RhCu2Al4 (space group Cmmm), +2% biaxial strain in the (001) plane / LDA / computed energy gap: 0.00 eV
Pd₂PtHg₂O₈ (space group C2/m) / r2SCAN / computed energy gap: 1.04 eV